{"compound": "single gas-phase pair of neutral Nb and Cd atoms", "system": "different orbitals for different spins, lowest state found", "method": "scalar-relativistic r²SCAN", "⟨S²⟩ value at R = 0.7 Å": 3.77, "⟨S²⟩ value at R = 0.8 Å": 8.76, "⟨S²⟩ value at R = 0.9 Å": 3.78, "⟨S²⟩ value at R = 1 Å": 3.77, "⟨S²⟩ value at R = 1.1 Å": 3.77, "⟨S²⟩ value at R = 1.2 Å": 3.77}
{"compound": "bare TiN(100) surface", "system": "reaction MoF6 → MoF5* + F* at a full inhibitor layer of pyridine (bound by pyridine → C5H4N* + ½ H2; 4.5 per nm²), 1.78 nm² surface unit cell", "method": "r²SCAN+rVV10", "remark": "not checked against measurements", "ΔE, separated reactants → adsorbed products [eV]": -2.81}
{"compound": "gaseous MnCp", "system": "name: (cyclopentadienyl)manganese", "method": "ωB97M-V//ωB97X-D3(BJ)", "energy of the optimised cation relative to the vertically ionised molecule [eV]": -0.20, "anion relaxation energy (E_relaxed − E_neutral geometry) [eV]": -0.15}
{"compound": "gaseous GeMe(NH2)2", "system": "name: diamido(methyl)germanium", "method": "binary-encounter-Bethe (BEB) theory on Hartree-Fock orbitals with an ωB97M-V threshold", "remark": "not checked against measurements", "maximum total electron-impact ionization cross section [Å²]": 11.6, "E(σ_max) for electron-impact ionization [eV]": 72}
{"compound": "reaction CFClI2(g) + e⁻ → CClI2⁻(g) + F(g)", "method": "CCSD(T)//ωB97X-D3(BJ)", "remark": "not checked against measurements", "0 K thermochemical limit for the reaction [eV]": 1.92}
{"compound": "single gas-phase pair of neutral Ga and Br atoms", "system": "different orbitals for different spins, lowest state found", "method": "scalar-relativistic r²SCAN", "⟨S²⟩ value at R = 0.6 Å": 2.05, "⟨S²⟩ value at R = 0.7 Å": 0.00, "⟨S²⟩ value at R = 0.8 Å": 0.00, "⟨S²⟩ value at R = 0.9 Å": 0.00, "⟨S²⟩ value at R = 1 Å": 0.00, "⟨S²⟩ value at R = 1.1 Å": 0.00}
{"compound": "Ru(0001)-supported Mn5 cluster", "system": "lowest-energy non-flat-lying structure", "method": "r²SCAN+rVV10", "shortest Mn-Mn distance in the cluster [angstrom]": 2.54, "shortest bond length to surface Ru [angstrom]": 2.50, "Σq_Bader over the cluster atoms [e]": 1.71, "net spin magnetization of the cluster by Hirshfeld partitioning [Bohr magnetons]": 5.3, "cluster adhesion energy referenced to the unrelaxed gas-phase cluster in its supported shape (positive means bound) [eV]": 11.73}
{"compound": "the reaction CH3CH2OH* → CH3CHOH* + H* on Rh(111)", "method": "r²SCAN+rVV10//rev-vdW-DF2", "remark": "not checked against measurements; the slab's lower magnetic state isn't used", "ΔEr (each adsorbed species calculated separately) [eV]": -0.23}
{"compound": "single Cu adatom on Cu(111) with a 3:1 Cu:Ni mixed surface layer", "method": "transition-state theory on r²SCAN+rVV10", "remark": "not checked against measurements; the added element's arrangement is assumed", "adatom hop rate per path along the easy diffusion direction at 25 °C [s⁻¹]": 8.7e+08, "adatom hop rate per path along the easy diffusion direction at 100 °C [s⁻¹]": 4.1e+09, "adatom hop rate per path along the easy diffusion direction at 250 °C [s⁻¹]": 2.4e+10, "adatom hop rate per path along the easy diffusion direction at 400 °C [s⁻¹]": 6.4e+10}
{"compound": "the gas-phase ion-pair formation e⁻ + AsMe2Ph → AsMe2⁺ + Ph⁻ + e⁻", "method": "ωB97M-V//ωB97X-D3(BJ)", "remark": "not checked against measurements", "0 K thermochemical limit for the reaction [eV]": 9.86}
{"compound": "SiH3 adsorbed on Ni/Si-terminated NiSi(111) precovered with 1.9 (Cp) per nm²", "system": "1.54 nm² cell", "method": "RPBE//rev-vdW-DF2", "remark": "the same calculation in rev-vdW-DF2 missed its lab check on clean surfaces", "reaction energy of formation from gaseous SiH4 and gaseous H2 [eV]": -0.55}
{"compound": "AlI* → Al* + I* on Mo(111)", "method": "r²SCAN+rVV10//rev-vdW-DF2", "remark": "this method puts whole depositions too far uphill", "ΔEr (each adsorbed species calculated separately) [eV]": -0.82}
{"compound": "HfO4Zr", "space_group": "Pc", "system": "W-for-Hf substitution neighboring interstitial O (W_Hf–O_i), chemically ordered alloy, most stable configuration at every charge state", "method": "HSE06 hybrid DFT", "remark": "not checked against measurements", "V_rel (q = 0) [Å^3]": 5.1, "dE_f/dε for biaxial strain in the (001) plane, tension positive, q = 0 [meV/%]": -86, "formation energy change per unit tensile strain under [100] uniaxial stress, defect charge 0 [meV/%]": -72}
{"compound": "substitutional Ag on Cu sites at the (101)[010] symmetric tilt grain boundary of θ-phase CuAl2", "system": "in the boundary plane on an Cu site, 1 solute per 0.92 nm²", "method": "r2SCAN meta-GGA", "remark": "not checked against measurements; a lower structure of the clean boundary exists", "solute segregation energy, referenced to a substitutional site in bulk CuAl2 (negative values favour segregation) [eV]": -0.23}
{"compound": "Cl-terminated Si(001)-(2×1)", "system": "reaction GeH4(g) + Cl* → GeH3* + HCl(g) (exchange with a surface group; the two bonds swap partners) at a surface Si atom, surface cell area 2.36 nm²", "method": "RPBE//r²SCAN+rVV10", "remark": "not checked against measurements; includes a rearrangement after desorption", "desorption energy of the gas-phase product [eV]": -0.93}
{"compound": "wurtzite AlN", "space_group": "P63mc", "system": "O on N's site, charge -1, atom: O with 3 Al at 1.74 to 1.83 Å, part of the defect", "method": "HSE06 ΔSCF on r²SCAN geometries", "remark": "such values missed their lab check", "O 1s binding energy minus that of oxygen substituting for nitrogen in charge state +1 [eV]": -3.46}